{"compound": "CdZnC2N4", "space_group": "R-3m", "system": "superlattice with a 2 + 2 repeat", "method": "DFT (PBEsol)", "50th-percentile optical transition energy [eV]": 6.530}
{"compound": "Ag2CsIBrCl", "space_group": "Amm2", "system": "superlattice with a 1 + 1 repeat", "method": "DFT (PBEsol)", "heat of formation [eV/atom]": -0.90}
{"compound": "silicon(IV) selenide (SiSe2)", "space_group": "Ibam", "method": "HSE06+D3", "K_0 [GPa]": 11}
{"compound": "LaZr2Si", "space_group": "Cmcm", "method": "hybrid DFT (HSE06)", "calculated band gap [eV]": 0.00}